crystal & space group & system & theory & remark & result \\
\hline
LaNiBi & P63/mmc & - & r²SCAN+rVV10 & - & average DOS within approximately ±0.4 eV of the Fermi level 0.474 states/eV per atom \\
ordered Hf$_{0.2}$Ti$_{0.8}$Te$_{2}$ & P-3m1, No. 164 & neutral V$_\text{Te}$ (site 5 of 5), calculated in a cell of 45 atoms & mBEEF & - & average DOS within approximately ±0.4 eV of the Fermi level 0.506 states/eV per atom \\
W$_{2}$Nb$_{2}$CN$_{3}$ & P3m1, No. 156 & - & HSE03 & - & average DOS within approximately ±0.4 eV of the Fermi level 0.232 states/eV per atom \\
Nb2AlC MAX phase & P63/mmc & Y substituting for Nb, 1 in 16 & DFT (r2SCAN) & - & average DOS within approximately ±0.4 eV of the Fermi level 0.344 states/eV per atom \\
Ta3W2Mo4 & P-3m1 & neutral Mo vacancy (next to 1 Mo, 4 Ta and 3 W), 36-atom cell & DFT (r2SCAN) & - & average DOS within approximately ±0.4 eV of the Fermi level 0.545 states/eV per atom \\
Ga$_{2}$Co$_{3}$Ge & Cmmm, No. 65 & neutral V$_\text{Co}$ (next to 6 Co, 4 Ga and 4 Ge), calculated in a cell of 24 atoms & DFT-PBEsol & - & average DOS within approximately ±0.4 eV of the Fermi level 0.619 states/eV per atom; spin polarization P close to the Fermi level 6.09 %; total spin magnetic moment of the cell 2.879 Bohr magnetons; highest spin moment of any atom 0.549 Bohr magnetons \\
Cr$_{9}$Ta$_{4}$ & R-3m, No. 166 & - & OFR2 & - & average DOS within approximately ±0.4 eV of the Fermi level 0.883 states/eV per atom \\
Al$_{9}$PtMo$_{2}$ & R3, No. 146 & Ga$_\text{Al}$ (site 3 of 5), site fraction 1/36 & DFT (r2SCAN) & - & average DOS within approximately ±0.4 eV of the Fermi level 0.377 states/eV per atom \\
TaPt2Al5 & Fmmm & - & DFT (r2SCAN) & - & average DOS within approximately ±0.4 eV of the Fermi level 0.295 states/eV per atom \\
B2 AlPt & Pm-3m, No. 221 & - & SCAN & - & average DOS within approximately ±0.4 eV of the Fermi level 0.313 states/eV per atom \\
BaLaFeO4 & I4mm & neutral La vacancy, 35-atom cell & DFT (r2SCAN) & - & average DOS within approximately ±0.4 eV of the Fermi level 0.100 states/eV per atom; spin polarization P close to the Fermi level 81.90 %; total spin magnetic moment of the cell 22 Bohr magnetons; highest spin moment of any atom 3.642 Bohr magnetons \\
PtNi$_{5}$PdGe$_{4}$ & P3m1, No. 156 & - & HISS & - & average DOS within approximately ±0.4 eV of the Fermi level 0.326 states/eV per atom \\
ScNb2Rh9 & P4/mmm & Pt substituting for Rh (site 4 of 4), 2.78% Pt & mBEEF & - & average DOS within approximately ±0.4 eV of the Fermi level 0.657 states/eV per atom \\
HfTi3Nb2N6 & P4/mmm & - & DFT (r2SCAN) & - & average DOS within approximately ±0.4 eV of the Fermi level 0.406 states/eV per atom \\
Au$_{2}$Nb & P6/mmm, No. 191 & Mn$_\text{Nb}$, site fraction 1/9 & DFT (r2SCAN) & - & average DOS within approximately ±0.4 eV of the Fermi level 0.363 states/eV per atom; spin polarization P close to the Fermi level 7.96 %; highest spin moment of any atom 4.336 Bohr magnetons \\
RhLaSb$_{2}$ & C2/m, No. 12 & Pd$_\text{Rh}$, site fraction 1/8 & SCAN+rVV10 & doubtful: the cells may differ in a second way, such as a distortion that only some of them made, so their differences needn't come from the stated change & average DOS within approximately ±0.4 eV of the Fermi level 0.588 states/eV per atom \\
ordered Ta$_{0.5}$Nb$_{0.5}$W$_{3}$ & Cmmm, No. 65 & neutral Nb$_\text{Ta}$, calculated in a cell of 32 atoms & hybrid DFT (HSE06) & - & average DOS within approximately ±0.4 eV of the Fermi level 0.336 states/eV per atom \\
Si$_{5}$C & P-4m2, No. 115 & neutral V$_\text{Si}$ (site 2 of 6), calculated in a cell of 48 atoms & TM & doubtful & average DOS within approximately ±0.4 eV of the Fermi level 0.131 states/eV per atom \\
Sc4P3Te & P63/mmc & - & r²SCAN+SOC & - & average DOS within approximately ±0.4 eV of the Fermi level 0.265 states/eV per atom \\
Ta2VMoC2 & P3m1 & - & MS0 & - & average DOS within approximately ±0.4 eV of the Fermi level 0.411 states/eV per atom \\
VPd3 & Pm-3m & Y substituting for V, 1 in 8 & SOGGA & - & average DOS within approximately ±0.4 eV of the Fermi level 0.892 states/eV per atom; spin polarization P close to the Fermi level 68.22 %; total spin magnetic moment of the cell 7.215 Bohr magnetons; highest spin moment of any atom 1.307 Bohr magnetons \\
GaAgLa$_{4}$ & P4/mcc, No. 124 & neutral V$_\text{La}$, calculated in a cell of 24 atoms & DFT (r2SCAN) & - & average DOS within approximately ±0.4 eV of the Fermi level 1.139 states/eV per atom \\
Sn$_{2}$Sc$_{3}$Zr$_{3}$ & Fmmm, No. 69 & - & PBEsol+SOC & - & average DOS within approximately ±0.4 eV of the Fermi level 1.266 states/eV per atom \\
Al$_{3}$CuPt$_{4}$ & C2/m, No. 12 & - & hybrid DFT (HSE06) & - & average DOS within approximately ±0.4 eV of the Fermi level 0.177 states/eV per atom \\